Relaxed structures from a DFT study of Cl on C's site at the threading edge (a-type) dislocation in SiC (P63mc)

They can include metastable forms and reference structures, such as a clean host or a free molecule. Learned potentials proposed many of the starting structures, and made any amorphous part.

The defect in the perfect supercell (C239ClSi240, charge +1), relaxed in r2SCAN:
480
Lattice="15.3883 -15.992 0 15.3883 15.992 0 0 0 10.0766" pbc="T T T"
Si 13.839 -13.309 0.003
Si 12.317 -10.651 -0.001
Si 15.415 -10.634 0.027
Si 18.439 -10.634 0.027
Si 10.775 -7.995 -0.001
Si 13.847 -7.984 0
Si 20.007 -7.984 0
Si 23.079 -7.995 -0.001
Si 12.312 -5.326 -0.001
Si 15.387 -5.321 0
Si 18.467 -5.321 0
Si 21.542 -5.326 -0.001
Si 4.656 -2.716 0.001
Si 7.712 -2.677 -0.001
Si 10.779 -2.666 -0.001
Si 13.851 -2.662 -0.001
Si 16.927 -2.661 -0.001
Si 20.003 -2.662 -0.001
Si 26.142 -2.677 -0.001
Si 6.209 -0.013 0.001
Si 27.645 -0.013 0.001
Si 4.627 2.682 0.003
Si 7.702 2.672 -0.001
Si 26.152 2.672 -0.001
Si 6.149 5.341 -0.001
Si 13.81 13.276 0
Si 16.927 13.296 0.008
Si 3.389 -0.185 0.114
Si 30.466 -0.185 0.114
Si 16.927 -12.624 0.252
C 16.927 -13.364 1.944
C 13.847 -13.326 1.885
C 12.303 -10.66 1.887
C 15.348 -10.623 1.915
C 18.506 -10.623 1.915
C 7.696 -8.001 1.887
C 10.772 -7.996 1.888
C 13.844 -7.979 1.888
C 16.927 -7.986 1.89
C 20.011 -7.979 1.888
C 6.161 -5.341 1.886
C 9.236 -5.333 1.887
C 12.309 -5.324 1.888
C 15.388 -5.322 1.888
C 18.467 -5.322 1.888
C 21.545 -5.324 1.888
C 24.618 -5.333 1.887
C 4.628 -2.685 1.888
C 7.701 -2.671 1.888
C 10.774 -2.664 1.887
C 13.85 -2.661 1.888
C 16.927 -2.66 1.888
C 20.004 -2.661 1.888
C 23.08 -2.664 1.887
C 26.153 -2.671 1.888
C 3.098 -0.021 1.903
C 6.171 -0.005 1.887
C 9.24 -0.001 1.886
C 12.314 0.002 1.887
C 15.389 0.003 1.887
C 18.465 0.003 1.887
C 21.541 0.002 1.887
C 24.614 -0.001 1.886
C 27.683 -0.005 1.887
C 4.619 2.666 1.885
C 7.698 2.664 1.886
C 10.774 2.665 1.887
C 13.85 2.666 1.887
C 16.927 2.666 1.887
C 20.004 2.666 1.887
C 23.081 2.665 1.887
C 26.156 2.664 1.886
C 6.163 5.332 1.887
C 9.235 5.329 1.887
C 12.311 5.329 1.887
C 15.388 5.329 1.887
C 18.466 5.329 1.887
C 21.543 5.329 1.887
C 24.619 5.329 1.887
C 7.694 7.996 1.888
C 10.77 7.991 1.887
C 13.848 7.991 1.886
C 16.927 7.991 1.886
C 20.006 7.991 1.886
C 12.305 10.651 1.886
C 15.387 10.653 1.886
C 18.468 10.653 1.886
C 13.838 13.307 1.888
C 16.927 13.314 1.885
C 15.367 15.971 1.902
Si 15.381 -14.21 2.514
Si 13.841 -11.53 2.525
Si 16.927 -11.502 2.452
Si 9.237 -8.886 2.518
Si 12.314 -8.88 2.518
Si 15.377 -8.861 2.529
Si 18.477 -8.861 2.529
Si 21.54 -8.88 2.518
Si 7.703 -6.228 2.518
Si 10.777 -6.22 2.519
Si 13.849 -6.208 2.519
Si 16.927 -6.209 2.518
Si 20.005 -6.208 2.519
Si 23.077 -6.22 2.519
Si 6.173 -3.572 2.521
Si 9.243 -3.559 2.519
Si 12.314 -3.551 2.519
Si 21.54 -3.551 2.519
Si 24.611 -3.559 2.519
Si 15.39 -3.548 2.519
Si 18.465 -3.548 2.519
Si 1.539 -0.91 2.509
Si 4.662 -0.918 2.531
Si 7.714 -0.895 2.52
Si 10.78 -0.889 2.518
Si 13.853 -0.886 2.519
Si 16.927 -0.886 2.519
Si 20.002 -0.886 2.519
Si 23.074 -0.889 2.518
Si 26.14 -0.895 2.52
Si 29.192 -0.918 2.531
Si 3.085 1.782 2.514
Si 6.165 1.779 2.516
Si 9.239 1.777 2.518
Si 12.313 1.777 2.518
Si 15.389 1.777 2.518
Si 18.465 1.777 2.518
Si 21.541 1.777 2.518
Si 24.616 1.777 2.518
Si 27.689 1.779 2.516
Si 7.697 4.445 2.517
Si 10.773 4.442 2.518
Si 13.85 4.44 2.518
Si 16.927 4.44 2.518
Si 20.005 4.44 2.518
Si 23.081 4.442 2.518
Si 26.157 4.445 2.517
Si 4.624 4.462 2.525
Si 9.229 7.106 2.518
Si 12.307 7.103 2.518
Si 15.387 7.102 2.518
Si 18.467 7.102 2.518
Si 21.547 7.103 2.518
Si 10.763 9.764 2.518
Si 13.844 9.762 2.518
Si 16.927 9.762 2.518
Si 20.011 9.762 2.518
Si 12.293 12.42 2.521
Si 15.38 12.42 2.519
Si 18.474 12.42 2.519
C 15.38 -14.219 4.404
C 13.848 -11.551 4.417
C 16.927 -11.523 4.392
C 9.236 -8.886 4.413
C 12.313 -8.883 4.414
C 15.388 -8.869 4.42
C 18.466 -8.869 4.42
C 21.541 -8.884 4.414
C 7.699 -6.223 4.412
C 10.775 -6.22 4.413
C 13.85 -6.213 4.414
C 16.927 -6.208 4.412
C 20.005 -6.213 4.414
C 23.079 -6.22 4.413
C 6.163 -3.562 4.413
C 9.238 -3.557 4.413
C 12.313 -3.551 4.413
C 21.542 -3.551 4.413
C 24.616 -3.557 4.413
C 15.389 -3.548 4.413
C 18.466 -3.548 4.413
C 1.539 -0.893 4.397
C 4.635 -0.903 4.412
C 7.702 -0.894 4.413
C 10.776 -0.889 4.413
C 13.851 -0.886 4.413
C 16.927 -0.885 4.413
C 20.003 -0.886 4.413
C 23.078 -0.889 4.412
C 26.152 -0.894 4.413
C 29.22 -0.903 4.412
C 3.086 1.773 4.404
C 6.161 1.772 4.409
C 9.236 1.775 4.412
C 12.312 1.777 4.412
C 15.389 1.778 4.413
C 18.466 1.778 4.413
C 21.543 1.777 4.412
C 24.619 1.775 4.412
C 27.694 1.772 4.409
C 4.618 4.441 4.417
C 7.694 4.442 4.413
C 10.771 4.442 4.413
C 13.849 4.442 4.412
C 16.927 4.442 4.412
C 20.005 4.442 4.412
C 23.083 4.442 4.413
C 26.16 4.442 4.412
C 9.23 7.106 4.413
C 12.309 7.106 4.412
C 15.388 7.106 4.412
C 18.467 7.106 4.412
C 21.545 7.106 4.412
C 10.767 9.768 4.412
C 13.847 9.769 4.412
C 16.927 9.769 4.412
C 20.007 9.769 4.412
C 12.303 12.43 4.413
C 15.386 12.433 4.412
C 18.468 12.433 4.412
Si 13.837 -13.322 5.029
Si 16.927 -13.29 4.974
Si 12.31 -10.658 5.039
Si 15.39 -10.648 5.03
Si 18.464 -10.648 5.03
Si 7.698 -8.001 5.037
Si 10.775 -7.996 5.037
Si 13.85 -7.988 5.041
Si 16.927 -7.98 5.039
Si 20.004 -7.988 5.041
Si 6.162 -5.341 5.036
Si 9.239 -5.335 5.037
Si 12.313 -5.328 5.038
Si 15.389 -5.324 5.037
Si 18.465 -5.324 5.037
Si 21.541 -5.328 5.038
Si 24.615 -5.335 5.037
Si 4.628 -2.683 5.035
Si 7.705 -2.672 5.036
Si 10.778 -2.666 5.037
Si 13.852 -2.662 5.037
Si 16.927 -2.661 5.037
Si 20.002 -2.662 5.037
Si 23.076 -2.666 5.037
Si 26.149 -2.672 5.036
Si 3.099 -0.009 4.986
Si 6.175 0 5.034
Si 9.243 0 5.036
Si 12.315 0.001 5.037
Si 15.39 0.002 5.037
Si 18.465 0.002 5.037
Si 21.539 0.001 5.037
Si 24.611 0 5.036
Si 27.679 0 5.034
Si 30.755 -0.009 4.986
Si 4.629 2.67 5.029
Si 7.701 2.668 5.035
Si 10.776 2.666 5.036
Si 13.851 2.665 5.037
Si 16.927 2.665 5.037
Si 20.003 2.665 5.037
Si 23.079 2.666 5.036
Si 26.153 2.668 5.035
Si 6.156 5.334 5.039
Si 9.233 5.33 5.037
Si 12.311 5.328 5.037
Si 15.388 5.327 5.036
Si 18.466 5.327 5.036
Si 21.544 5.328 5.037
Si 24.621 5.33 5.037
Si 7.691 7.996 5.037
Si 10.768 7.991 5.037
Si 13.847 7.989 5.036
Si 16.927 7.988 5.036
Si 20.007 7.989 5.036
Si 15.386 10.649 5.035
Si 18.468 10.649 5.035
Si 12.303 10.65 5.036
Si 13.838 13.309 5.035
Si 16.927 13.314 5.028
C 13.843 -13.33 6.919
C 16.927 -13.309 6.893
C 12.312 -10.66 6.928
C 15.389 -10.656 6.921
C 18.465 -10.656 6.921
C 7.697 -7.999 6.925
C 10.774 -7.996 6.926
C 13.849 -7.991 6.928
C 16.927 -7.983 6.921
C 20.005 -7.991 6.928
C 6.16 -5.336 6.924
C 9.236 -5.333 6.925
C 12.311 -5.328 6.926
C 15.388 -5.324 6.926
C 18.466 -5.324 6.926
C 21.543 -5.328 6.926
C 24.618 -5.333 6.925
C 4.622 -2.673 6.924
C 7.699 -2.67 6.925
C 10.774 -2.665 6.925
C 13.85 -2.662 6.926
C 16.927 -2.661 6.926
C 20.004 -2.662 6.926
C 23.08 -2.665 6.925
C 26.155 -2.67 6.925
C 3.093 -0.014 6.899
C 6.161 -0.006 6.923
C 9.237 -0.002 6.924
C 12.312 0.001 6.925
C 15.389 0.002 6.925
C 18.465 0.002 6.925
C 21.542 0.001 6.925
C 24.617 -0.002 6.924
C 27.694 -0.006 6.923
C 4.623 2.662 6.919
C 7.696 2.664 6.924
C 10.773 2.665 6.925
C 13.85 2.665 6.925
C 16.927 2.666 6.925
C 20.004 2.665 6.925
C 23.081 2.665 6.925
C 26.158 2.664 6.924
C 6.154 5.332 6.928
C 9.232 5.33 6.925
C 12.31 5.329 6.925
C 15.388 5.329 6.925
C 18.466 5.329 6.925
C 21.544 5.329 6.925
C 24.622 5.33 6.925
C 7.692 7.996 6.926
C 10.769 7.993 6.925
C 13.848 7.993 6.925
C 16.927 7.992 6.924
C 20.006 7.993 6.925
C 12.306 10.656 6.924
C 15.387 10.656 6.924
C 18.467 10.656 6.924
C 13.844 13.319 6.924
C 16.927 13.321 6.925
C 15.373 15.979 6.899
Si 1.539 0.894 7.208
Si 15.371 -12.424 7.548
Si 18.483 -12.424 7.548
Si 3.085 -1.799 7.538
Si 4.638 0.895 7.538
Si 29.216 0.895 7.538
Si 15.381 14.193 7.538
Si 12.302 -12.432 7.557
Si 10.772 -9.771 7.559
Si 13.85 -9.764 7.567
Si 16.927 -9.754 7.553
Si 20.004 -9.764 7.567
Si 9.236 -7.111 7.557
Si 12.312 -7.104 7.559
Si 15.388 -7.099 7.559
Si 18.466 -7.099 7.559
Si 21.542 -7.104 7.559
Si 4.623 -4.459 7.552
Si 7.701 -4.449 7.556
Si 10.776 -4.442 7.557
Si 13.851 -4.438 7.558
Si 16.927 -4.437 7.558
Si 20.004 -4.438 7.558
Si 23.079 -4.442 7.557
Si 26.153 -4.449 7.556
Si 6.168 -1.785 7.552
Si 9.241 -1.779 7.556
Si 12.314 -1.776 7.557
Si 15.389 -1.775 7.557
Si 18.465 -1.775 7.557
Si 21.54 -1.776 7.557
Si 24.613 -1.779 7.556
Si 27.686 -1.785 7.552
Si 7.707 0.891 7.553
Si 10.778 0.889 7.556
Si 13.852 0.889 7.557
Si 16.927 0.889 7.557
Si 20.002 0.889 7.557
Si 23.076 0.889 7.556
Si 26.147 0.891 7.553
Si 6.163 3.56 7.557
Si 9.237 3.555 7.556
Si 12.313 3.553 7.556
Si 15.389 3.551 7.556
Si 18.465 3.551 7.556
Si 21.542 3.553 7.556
Si 24.617 3.555 7.556
Si 7.694 6.221 7.559
Si 10.771 6.216 7.556
Si 13.849 6.214 7.556
Si 16.927 6.213 7.556
Si 20.005 6.214 7.556
Si 23.083 6.216 7.556
Si 9.229 8.881 7.557
Si 12.307 8.876 7.556
Si 15.387 8.874 7.555
Si 18.467 8.874 7.555
Si 21.547 8.876 7.556
Si 13.843 11.533 7.552
Si 16.927 11.532 7.553
C 15.333 -12.423 9.42
C 18.521 -12.423 9.42
C 16.927 -9.725 9.432
C 4.624 -4.468 9.447
C 3.093 -1.819 9.443
C 6.167 -1.788 9.449
C 27.687 -1.788 9.449
C 4.649 0.885 9.443
C 7.711 0.89 9.448
C 26.143 0.89 9.448
C 29.206 0.885 9.443
C 12.307 8.874 9.45
C 15.388 8.876 9.45
C 18.466 8.876 9.45
C 21.547 8.874 9.45
C 13.842 11.524 9.447
C 16.927 11.54 9.449
C 15.373 14.173 9.443
C 12.304 -12.439 9.451
C 10.771 -9.773 9.452
C 13.848 -9.755 9.457
C 20.006 -9.756 9.457
C 9.234 -7.11 9.451
C 12.307 -7.099 9.452
C 15.384 -7.093 9.453
C 18.47 -7.093 9.453
C 21.547 -7.099 9.452
C 7.698 -4.449 9.451
C 10.772 -4.44 9.451
C 13.848 -4.435 9.452
C 16.927 -4.435 9.452
C 20.006 -4.435 9.452
C 23.083 -4.44 9.451
C 26.156 -4.449 9.451
C 9.238 -1.778 9.451
C 12.312 -1.774 9.451
C 15.389 -1.773 9.451
C 18.466 -1.773 9.451
C 21.542 -1.774 9.451
C 24.616 -1.778 9.451
Cl 1.539 0.897 9.458
C 10.778 0.889 9.45
C 13.851 0.89 9.451
C 16.927 0.89 9.451
C 20.003 0.89 9.451
C 23.076 0.889 9.45
C 6.162 3.553 9.451
C 9.237 3.554 9.45
C 12.312 3.553 9.451
C 15.389 3.553 9.451
C 18.465 3.553 9.451
C 21.542 3.553 9.45
C 24.618 3.554 9.45
C 7.694 6.219 9.452
C 10.771 6.215 9.451
C 13.849 6.215 9.45
C 16.927 6.215 9.45
C 20.005 6.215 9.45
C 23.083 6.215 9.451
C 9.232 8.882 9.451
Si 7.699 -8.003 10.075
Si 16.927 -7.971 10.074
Si 6.169 -5.35 10.075
Si 9.241 -5.336 10.075
Si 24.614 -5.336 10.075
Si 23.075 -2.666 10.075
Si 9.25 -0.002 10.075
Si 12.316 0.001 10.075
Si 15.39 0.001 10.075
Si 18.465 0.001 10.075
Si 21.538 0.001 10.075
Si 24.605 -0.002 10.075
Si 10.776 2.666 10.075
Si 13.851 2.664 10.075
Si 16.927 2.664 10.075
Si 20.003 2.664 10.075
Si 23.078 2.666 10.075
Si 9.232 5.331 10.075
Si 12.31 5.328 10.075
Si 15.388 5.326 10.075
Si 18.466 5.326 10.075
Si 21.544 5.328 10.075
Si 24.622 5.331 10.075
Si 10.766 7.989 10.075
Si 13.846 7.987 10.075
Si 16.927 7.986 10.075
Si 20.008 7.987 10.075
Si 12.297 10.642 10.075
Si 15.385 10.643 10.075
Si 18.469 10.643 10.075

The defect in the perfect supercell (C239ClSi240, charge +1), relaxed in r2SCAN:
480
Lattice="15.3883 -15.992 0 15.3883 15.992 0 0 0 10.0766" pbc="T T T"
Si 12.306 -10.649 0.003
Si 18.47 -10.649 0.003
Si 10.769 -7.991 -0.001
Si 13.847 -7.989 -0.001
Si 16.928 -7.989 -0.001
Si 20.006 -7.991 -0.001
Si 4.622 2.67 0.002
Si 26.154 2.67 0.003
Si 6.158 5.333 0
Si 24.618 5.333 0
Si 15.388 10.652 0
C 13.794 -13.301 1.857
C 16.982 -13.301 1.857
C 12.302 -10.642 1.889
C 15.388 -10.626 1.871
C 18.474 -10.642 1.889
C 7.694 -7.998 1.887
C 10.767 -7.988 1.887
C 13.844 -7.984 1.887
C 16.931 -7.984 1.887
C 20.009 -7.988 1.887
C 6.16 -5.338 1.886
C 9.233 -5.329 1.887
C 12.309 -5.326 1.887
C 15.388 -5.326 1.887
C 18.466 -5.326 1.887
C 21.543 -5.329 1.887
C 24.616 -5.338 1.886
C 4.633 -2.677 1.881
C 7.702 -2.666 1.886
C 10.774 -2.664 1.887
C 13.85 -2.663 1.887
C 16.926 -2.663 1.887
C 20.001 -2.664 1.887
C 23.074 -2.666 1.887
C 26.142 -2.677 1.881
C 3.123 0.009 1.872
C 6.178 0.001 1.885
C 9.242 0.001 1.886
C 12.314 0 1.887
C 15.388 0 1.887
C 18.462 0 1.887
C 21.534 0 1.886
C 24.598 0.001 1.885
C 27.652 0.009 1.872
C 4.628 2.669 1.89
C 7.7 2.666 1.887
C 10.775 2.664 1.887
C 13.85 2.664 1.886
C 16.926 2.664 1.886
C 20.001 2.664 1.887
C 23.076 2.666 1.887
C 26.148 2.669 1.89
C 6.158 5.332 1.887
C 9.234 5.328 1.887
C 12.311 5.327 1.886
C 15.388 5.327 1.886
C 18.465 5.327 1.886
C 21.542 5.328 1.887
C 24.618 5.332 1.887
C 7.694 7.994 1.887
C 10.768 7.987 1.886
C 13.848 7.989 1.886
C 16.928 7.989 1.886
C 20.008 7.987 1.886
C 12.301 10.639 1.885
C 15.388 10.648 1.889
C 18.475 10.639 1.884
C 13.838 13.278 1.872
C 16.938 13.278 1.872
Cl 15.388 15.989 1.861
Si 13.854 -11.516 2.523
Si 16.921 -11.516 2.523
Si 9.233 -8.882 2.518
Si 12.305 -8.87 2.518
Si 15.388 -8.86 2.512
Si 18.471 -8.869 2.518
Si 21.543 -8.882 2.518
Si 7.699 -6.223 2.518
Si 10.772 -6.214 2.518
Si 13.848 -6.21 2.518
Si 16.928 -6.21 2.518
Si 20.004 -6.214 2.518
Si 23.076 -6.223 2.518
Si 6.173 -3.565 2.515
Si 9.24 -3.554 2.518
Si 12.313 -3.551 2.518
Si 15.388 -3.551 2.518
Si 18.463 -3.551 2.518
Si 21.536 -3.554 2.518
Si 24.603 -3.565 2.515
Si 4.664 -0.901 2.518
Si 7.713 -0.89 2.518
Si 10.779 -0.888 2.518
Si 13.851 -0.888 2.518
Si 16.925 -0.888 2.518
Si 19.997 -0.888 2.518
Si 23.063 -0.89 2.518
Si 26.112 -0.902 2.518
Si 3.096 1.789 2.516
Si 6.168 1.78 2.519
Si 9.239 1.777 2.518
Si 12.313 1.776 2.518
Si 15.388 1.775 2.518
Si 18.463 1.776 2.518
Si 21.537 1.777 2.518
Si 24.608 1.78 2.519
Si 27.68 1.789 2.516
Si 7.696 4.442 2.518
Si 10.773 4.44 2.518
Si 13.849 4.438 2.518
Si 16.926 4.438 2.518
Si 20.003 4.44 2.518
Si 23.08 4.442 2.518
Si 4.619 4.452 2.519
Si 26.156 4.452 2.519
Si 9.23 7.102 2.518
Si 12.308 7.1 2.517
Si 15.388 7.1 2.518
Si 18.468 7.1 2.517
Si 21.546 7.102 2.518
Si 10.76 9.757 2.518
Si 13.845 9.758 2.519
Si 16.93 9.758 2.519
Si 20.016 9.757 2.518
Si 12.276 12.402 2.518
Si 15.388 12.412 2.519
Si 18.5 12.402 2.518
Si 1.898 -1.098 2.641
Si 28.875 -1.1 2.642
Si 15.388 -13.626 2.698
C 15.388 -14.189 4.446
C 13.838 -11.534 4.419
C 16.937 -11.534 4.419
C 9.233 -8.884 4.413
C 12.307 -8.875 4.413
C 15.388 -8.876 4.409
C 18.468 -8.875 4.413
C 21.543 -8.884 4.412
C 7.697 -6.221 4.412
C 10.771 -6.216 4.413
C 13.849 -6.214 4.413
C 16.927 -6.214 4.413
C 20.004 -6.216 4.413
C 23.079 -6.221 4.412
C 6.161 -3.558 4.41
C 9.236 -3.554 4.412
C 12.312 -3.552 4.412
C 15.388 -3.552 4.413
C 18.464 -3.552 4.412
C 21.54 -3.554 4.412
C 24.615 -3.558 4.41
C 1.562 -0.905 4.429
C 4.631 -0.891 4.411
C 7.702 -0.89 4.412
C 10.775 -0.888 4.412
C 13.85 -0.888 4.412
C 16.926 -0.888 4.412
C 20.001 -0.889 4.412
C 23.074 -0.89 4.412
C 26.145 -0.891 4.412
C 29.214 -0.905 4.43
C 3.079 1.778 4.412
C 6.16 1.776 4.413
C 9.235 1.776 4.412
C 12.312 1.776 4.412
C 15.388 1.776 4.412
C 18.464 1.776 4.412
C 21.54 1.776 4.412
C 24.616 1.776 4.413
C 27.697 1.778 4.412
C 4.619 4.445 4.414
C 7.695 4.442 4.413
C 10.772 4.441 4.412
C 13.849 4.44 4.412
C 16.927 4.44 4.412
C 20.004 4.441 4.412
C 23.081 4.442 4.413
C 26.157 4.445 4.414
C 9.231 7.104 4.412
C 12.309 7.104 4.412
C 15.388 7.104 4.412
C 18.467 7.104 4.412
C 21.545 7.104 4.412
C 10.766 9.766 4.412
C 13.847 9.767 4.412
C 16.929 9.767 4.412
C 20.01 9.766 4.412
C 12.301 12.424 4.411
C 15.388 12.432 4.412
C 18.474 12.424 4.411
Si 15.388 -15.989 5.006
Si 12.299 -10.646 5.04
Si 15.388 -10.649 5.036
Si 18.477 -10.646 5.04
Si 7.694 -7.998 5.037
Si 10.769 -7.99 5.037
Si 13.848 -7.988 5.036
Si 16.927 -7.988 5.036
Si 20.007 -7.99 5.037
Si 6.16 -5.336 5.036
Si 9.235 -5.33 5.037
Si 12.311 -5.327 5.037
Si 15.388 -5.327 5.037
Si 18.465 -5.327 5.037
Si 21.541 -5.33 5.037
Si 24.615 -5.336 5.036
Si 4.628 -2.673 5.036
Si 7.701 -2.667 5.036
Si 10.775 -2.665 5.037
Si 13.85 -2.664 5.037
Si 16.926 -2.664 5.037
Si 20.001 -2.665 5.037
Si 23.074 -2.667 5.036
Si 26.147 -2.673 5.036
Si 3.112 0.009 5.047
Si 6.173 0.002 5.038
Si 9.241 0 5.037
Si 12.313 0 5.037
Si 15.388 0 5.037
Si 18.462 0 5.037
Si 21.535 0 5.037
Si 24.603 0.002 5.038
Si 27.664 0.009 5.048
Si 4.628 2.673 5.035
Si 7.701 2.667 5.037
Si 10.775 2.664 5.037
Si 13.85 2.663 5.036
Si 16.926 2.663 5.036
Si 20.001 2.664 5.036
Si 23.075 2.667 5.037
Si 26.148 2.672 5.035
Si 6.16 5.334 5.037
Si 9.234 5.328 5.037
Si 12.311 5.326 5.036
Si 15.388 5.325 5.036
Si 18.465 5.326 5.036
Si 21.541 5.328 5.037
Si 24.616 5.334 5.037
Si 7.693 7.994 5.037
Si 10.769 7.988 5.037
Si 13.848 7.986 5.036
Si 16.928 7.986 5.036
Si 20.007 7.988 5.037
Si 12.303 10.643 5.038
Si 15.388 10.644 5.036
Si 18.473 10.643 5.038
Si 13.839 13.291 5.048
Si 16.937 13.291 5.048
Si 13.826 -13.299 5.057
Si 16.949 -13.299 5.057
C 13.84 -13.313 6.932
C 16.936 -13.313 6.932
C 12.304 -10.654 6.927
C 15.388 -10.655 6.926
C 18.472 -10.654 6.927
C 7.694 -7.997 6.925
C 10.769 -7.993 6.926
C 13.848 -7.992 6.925
C 16.927 -7.992 6.924
C 20.006 -7.993 6.926
C 6.157 -5.333 6.924
C 9.233 -5.33 6.925
C 12.31 -5.329 6.925
C 15.388 -5.329 6.925
C 18.465 -5.329 6.925
C 21.543 -5.33 6.925
C 24.619 -5.333 6.924
C 4.621 -2.669 6.923
C 7.696 -2.666 6.924
C 10.773 -2.665 6.925
C 13.85 -2.665 6.925
C 16.926 -2.665 6.925
C 20.003 -2.665 6.925
C 23.079 -2.666 6.924
C 26.155 -2.669 6.924
C 0 -0.003 6.91
C 3.092 -0.003 6.923
C 6.162 0 6.926
C 9.236 0 6.925
C 12.312 0 6.925
C 15.388 0 6.925
C 18.464 0 6.925
C 21.539 0 6.925
C 24.614 0 6.926
C 27.683 -0.003 6.924
C 4.621 2.667 6.925
C 7.697 2.665 6.925
C 10.773 2.664 6.925
C 13.85 2.664 6.925
C 16.926 2.664 6.925
C 20.003 2.664 6.925
C 23.079 2.665 6.925
C 26.155 2.667 6.925
C 6.158 5.332 6.926
C 9.234 5.329 6.925
C 12.311 5.328 6.925
C 15.388 5.328 6.925
C 18.465 5.328 6.925
C 21.542 5.329 6.925
C 24.618 5.332 6.926
C 7.694 7.995 6.925
C 10.77 7.992 6.925
C 13.849 7.991 6.925
C 16.927 7.991 6.925
C 20.006 7.992 6.925
C 12.307 10.653 6.925
C 15.388 10.654 6.924
C 18.469 10.653 6.925
C 13.84 13.312 6.923
C 16.936 13.312 6.923
Si 1.567 0.904 7.511
Si 29.209 0.904 7.512
Si 15.388 14.181 7.509
Si 12.293 -12.423 7.56
Si 15.388 -12.423 7.558
Si 18.482 -12.423 7.56
Si 10.765 -9.766 7.559
Si 13.845 -9.764 7.556
Si 16.931 -9.764 7.556
Si 20.011 -9.766 7.559
Si 9.231 -7.106 7.557
Si 12.309 -7.104 7.557
Si 15.388 -7.104 7.557
Si 18.467 -7.104 7.557
Si 21.544 -7.106 7.557
Si 4.621 -4.45 7.555
Si 26.155 -4.45 7.555
Si 7.697 -4.444 7.556
Si 10.773 -4.441 7.557
Si 13.849 -4.44 7.557
Si 16.926 -4.44 7.557
Si 20.003 -4.441 7.557
Si 23.079 -4.444 7.556
Si 3.089 -1.785 7.552
Si 6.164 -1.778 7.555
Si 9.237 -1.777 7.556
Si 12.312 -1.777 7.556
Si 15.388 -1.777 7.556
Si 18.463 -1.777 7.556
Si 21.538 -1.777 7.556
Si 24.612 -1.778 7.555
Si 27.686 -1.785 7.552
Si 4.635 0.895 7.557
Si 7.703 0.89 7.557
Si 10.776 0.888 7.556
Si 13.85 0.887 7.556
Si 16.925 0.887 7.556
Si 20 0.888 7.556
Si 23.072 0.89 7.557
Si 26.141 0.895 7.557
Si 6.163 3.558 7.558
Si 9.237 3.553 7.557
Si 12.312 3.551 7.556
Si 15.388 3.55 7.556
Si 18.464 3.551 7.556
Si 21.539 3.553 7.557
Si 24.613 3.558 7.558
Si 7.697 6.219 7.557
Si 10.772 6.214 7.556
Si 13.849 6.213 7.556
Si 16.927 6.213 7.556
Si 20.004 6.214 7.556
Si 23.079 6.219 7.557
Si 9.231 8.881 7.556
Si 12.308 8.873 7.556
Si 15.388 8.873 7.557
Si 18.468 8.873 7.556
Si 21.544 8.881 7.556
Si 13.845 11.528 7.557
Si 16.931 11.528 7.557
C 12.302 -12.432 9.449
C 18.473 -12.432 9.449
C 13.845 -9.768 9.448
C 16.931 -9.768 9.448
C 4.617 -4.447 9.449
C 26.158 -4.448 9.449
C 3.081 -1.781 9.448
C 6.159 -1.777 9.449
C 24.617 -1.777 9.449
C 27.695 -1.781 9.448
C 1.558 0.895 9.418
C 4.623 0.89 9.45
C 26.152 0.89 9.45
C 29.218 0.895 9.418
C 12.31 8.877 9.45
C 18.466 8.878 9.45
C 13.847 11.54 9.449
C 16.929 11.54 9.449
C 15.388 14.188 9.416
C 15.388 -12.434 9.452
C 10.767 -9.769 9.452
C 20.009 -9.769 9.452
C 9.23 -7.106 9.451
C 12.308 -7.105 9.451
C 15.388 -7.105 9.451
C 18.467 -7.105 9.451
C 21.545 -7.106 9.451
C 7.694 -4.443 9.45
C 10.771 -4.441 9.451
C 13.849 -4.441 9.451
C 16.927 -4.441 9.451
C 20.005 -4.441 9.451
C 23.082 -4.443 9.451
C 9.235 -1.777 9.45
C 12.311 -1.777 9.451
C 15.388 -1.777 9.451
C 18.465 -1.777 9.451
C 21.541 -1.777 9.45
C 7.699 0.889 9.45
C 10.774 0.888 9.45
C 13.85 0.888 9.45
C 16.926 0.888 9.45
C 20.001 0.888 9.45
C 23.077 0.889 9.45
C 6.158 3.554 9.452
C 9.235 3.553 9.45
C 12.312 3.552 9.45
C 15.388 3.552 9.45
C 18.464 3.552 9.45
C 21.541 3.553 9.45
C 24.618 3.554 9.452
C 7.696 6.218 9.451
C 10.772 6.216 9.45
C 13.85 6.215 9.45
C 16.926 6.215 9.45
C 20.003 6.216 9.45
C 23.08 6.219 9.451
C 9.233 8.882 9.45
C 15.388 8.88 9.451
C 21.543 8.882 9.45
Si 15.388 15.989 9.684
Si 13.838 -13.309 10.063
Si 16.937 -13.309 10.063
Si 15.388 -10.64 10.071
Si 7.694 -7.997 10.075
Si 6.16 -5.336 10.074
Si 9.235 -5.33 10.075
Si 12.31 -5.328 10.075
Si 15.388 -5.327 10.075
Si 18.465 -5.328 10.075
Si 21.541 -5.33 10.075
Si 24.616 -5.336 10.074
Si 4.631 -2.675 10.071
Si 7.701 -2.667 10.074
Si 10.775 -2.665 10.075
Si 13.85 -2.664 10.075
Si 16.926 -2.664 10.075
Si 20.001 -2.665 10.075
Si 23.075 -2.667 10.074
Si 26.145 -2.675 10.071
Si 3.098 -0.005 10.06
Si 6.168 -0.001 10.073
Si 9.239 0 10.075
Si 12.313 -0.001 10.075
Si 15.388 -0.001 10.075
Si 18.463 -0.001 10.075
Si 21.536 0 10.075
Si 24.608 -0.001 10.073
Si 27.678 -0.004 10.06
Si 7.699 2.666 10.075
Si 10.774 2.664 10.075
Si 13.85 2.663 10.075
Si 16.926 2.663 10.075
Si 20.001 2.664 10.075
Si 23.076 2.666 10.075
Si 9.234 5.329 10.075
Si 12.311 5.327 10.075
Si 15.388 5.326 10.075
Si 18.465 5.327 10.075
Si 21.542 5.329 10.075
Si 7.693 7.995 10.075
Si 10.769 7.989 10.074
Si 13.848 7.988 10.075
Si 16.927 7.988 10.075
Si 20.007 7.989 10.074
Si 12.302 10.648 10.073
Si 18.473 10.648 10.073
Si 13.836 13.308 10.059
Si 16.94 13.308 10.059
